Task: estimate the rev-vdW-DF2 result for silver replacing one molybdenum atom 4.6 Å beneath the silicon-terminated (10-11) face of hexagonal MoSi$_{2}$.
Answer: height of Ag above the clean surface's top atoms -4.55 Å, displacement of Ag from the lattice site 0.04 Å, distance from Ag to the nearest Si 2.62 Å, distance from Ag to the nearest Mo 3.10 Å, Bader charge of Ag -0.25 e and largest displacement of a host atom 0.25 Å